Computed values

## rock-salt silver fluoride
r2SCAN results
average QTAIM charge of Ag: 0.75 e
average QTAIM charge of F: -0.75 e

## LaMg5Ga2 (Immm)
r2SCAN results
average QTAIM charge of La: 1.35 e
average QTAIM charge of Mg: 1.11 e
average QTAIM charge of Ga: -3.38 e